DFT results

SnSi₅Ge₆ (No. 3), Sb replacing Ge (SbGe) (next to 3 Si and 1 Sn), 1 in every 12 substituted
functional: DFT-r2SCAN
remark: doubtful
substitution energy: 1.0 eV

LaPtAs (lanthanum platinum arsenide) (No. 187), Hf replacing La (HfLa), 1 in every 12 substituted
functional: MS-PBEl
remark: doubtful: it includes the strain energy of another functional's geometry
substitution energy: 1.8 eV

Pb₄Hf₃TiO₁₂ (lead hafnium titanium oxide) (No. 6), Al replacing Pb (AlPb) (site 3 of 3), 1 in every 8 substituted
functional: DFT-PBEsol
substitution energy: -0.4 eV

BaPdAgSb₂ (barium palladium silver antimonide) (No. 67), Ge replacing Sb (GeSb) (4-fold site), 1 in every 12 substituted
functional: PET-MAD-S 1.6 (machine-learned potential)
substitution energy: 0.4 eV

L12 Pt₃Sn, Ge replacing Sn (GeSn), 1 in every 8 substituted
functional: BLYP
remark: doubtful: it includes the strain energy of another functional's geometry
substitution energy: 0.6 eV

Mg₂Sc₃MnS₈ (magnesium scandium manganese sulfide) (No. 166), Na replacing Mg (NaMg), 1 in every 4 substituted
functional: r²SCAN+rVV10
substitution energy: 1.6 eV

chalcopyrite CdSnAs₂, Mo replacing Cd (MoCd), 1 in every 8 substituted
functional: GAM
remark: doubtful: it includes the strain energy of another functional's geometry
substitution energy: 2.5 eV

Ca₂AlGeAs (No. 2), Si replacing As (SiAs), 1 in every 6 substituted
functional: r²SCAN+rVV10
substitution energy: 2.7 eV

CsIO₃ (No. 31), S replacing O (SO) (5-fold site), 1 in every 18 substituted
functional: DFT-PBEsol
remark: doubtful: it relaxed to a cell whose proportions differ from the given one's by over 8%
substitution energy: 2.2 eV

Ni₂AgIn intermetallic (No. 187), Cu replacing Ag (CuAg) (site 2 of 3), 1 in every 9 substituted
functional: MACE-MPA-0 (machine-learned potential)
substitution energy: 0.1 eV

Y₃Pd₂Ga intermetallic (No. 123), Zr replacing Y (ZrY) (8-fold site), 1 in every 12 substituted
functional: GAM
remark: doubtful: it includes the strain energy of another functional's geometry
substitution energy: 0.8 eV

La2RuNi3 (R-3m), Zr substituting for La, 1 in 8
functional: DFT-PBEsol
substitution energy: -0.1 eV

CaMg₆Cu₆ intermetallic (No. 12), Zn replacing Cu (ZnCu) (site 2 of 2), 1 in every 12 substituted
functional: DFT-r2SCAN
substitution energy: -0.2 eV

MgSc₃Ni₈ intermetallic (No. 8), Co replacing Ni (CoNi) (site 1 of 4), 1 in every 24 substituted
functional: SevenNet-0 (machine-learned potential)
substitution energy: 0.4 eV

Hf₅In₂ intermetallic (No. 2), Pb replacing In (PbIn), 1 in every 8 substituted
functional: MACE-MPA-0 (machine-learned potential)
substitution energy: 0.4 eV

beta-Sr₂SiO₄, Ga replacing Si (GaSi), 1 in every 4 substituted
functional: DFT-PBEsol
substitution energy: 5.8 eV

Fe₅B₂Si (No. 140), Ni replacing Fe (NiFe) (3-fold site), 1 in every 20 substituted
functional: DFT-HSE06
remark: doubtful: it includes the strain energy of another functional's geometry
substitution energy: 0.1 eV

NbO (Pm-3m), Ag substituting for Nb, 1 in 12
functional: DFT-r2SCAN
substitution energy: 3.5 eV

CsZn₄P₃ (cesium zinc phosphide) (No. 123), Ba replacing Cs (BaCs), 1 in every 4 substituted
functional: DFT-r2SCAN
remark: doubtful
substitution energy: -0.7 eV

reidite (ZrSiO4) (I41/a), B substituting for Si, 1 in 10
functional: MS0
remark: doubtful: it includes the strain energy of another functional's geometry
substitution energy: 4.2 eV

chalcopyrite ZnGeP₂, Pt replacing Ge (PtGe), 1 in every 8 substituted
functional: DFT-HSE06
remark: doubtful: it includes the strain energy of another functional's geometry
substitution energy: 1.3 eV

HgZnSeTe (No. 115), In replacing Zn (InZn) (next to 4 Te), 1 in every 8 substituted
functional: DFT-r2SCAN
substitution energy: 0.8 eV

hexagonal delafossite YCuO₂, Pb replacing Cu (PbCu), 1 in every 8 substituted
functional: PET-OMat-S (machine-learned potential)
substitution energy: 1.3 eV

hcp Ti, substitutional Al impurity (AlTi), 1 in every 36 substituted
functional: DFT-HSE06
substitution energy: -0.9 eV